monoclinic ZrO2 in P21/c, Hf on Zr's site next to Ta on Zr's site, charge 0, spin 1/2, about C1 symmetry, nucleus: Ta with 7 O at 2.01 to 2.24 Å, part of the defect and with the most spin / r2SCAN on HSE06 geometries (remark: transition-metal guests' couplings missed their lab check; the orbital term is left out, and may be large; the isotropic part lacks core polarization; in a test radical the isotropic part was over 25% off the all-electron value) / axial component b of the ¹⁸¹Ta hyperfine tensor (A∥ = A$_{iso}$ + 2b) 63.1 MHz
HfZrO4 in Pc, Sc on Hf's site next to Ta on Hf's site, polar orthorhombic phase, Hf and Zr in alternate (001) planes, charge -1, spin 1/2, about C1 symmetry, nucleus: Ta with 7 O at 2.04 to 2.28 Å, part of the defect and with the most spin / PBEsol on HSE06 geometries (remark: transition-metal guests' couplings missed their lab check; the orbital term is left out, and may be large; the isotropic part lacks core polarization) / axial component b of the ¹⁸¹Ta hyperfine tensor (A∥ = A$_{iso}$ + 2b) -62.5 MHz
m-HfO$_2$, complex formed by Ta replacing Hf and Zr replacing Hf (Ta$_{\mathrm{Hf}}$–Zr$_{\mathrm{Hf}}$), charge -1, spin 1, about C1 symmetry, nucleus: Ta with 7 O at 2.10 to 2.26 Å, part of the defect and with the most spin / PBEsol on HSE06 geometries (remark: transition-metal guests' couplings missed their lab check; the orbital term is left out, and may be large; the isotropic part lacks core polarization) / axial component b of the ¹⁸¹Ta hyperfine tensor (A∥ = A$_{iso}$ + 2b) -17.1 MHz
alpha-Al2O3 in R-3c, interstitial Ta, charge +2, spin 1/2, about Ci symmetry, nucleus: Ta with 6 O at 2.08 to 2.11 Å and 2 Al at 2.33 Å, part of the defect and with the most spin / PBEsol on HSE06 geometries (remark: transition-metal guests' couplings missed their lab check; this charge is never the stable one; the orbital term is left out, and may be large; the isotropic part lacks core polarization) / axial component b of the ¹⁸¹Ta hyperfine tensor (A∥ = A$_{iso}$ + 2b) -66.8 MHz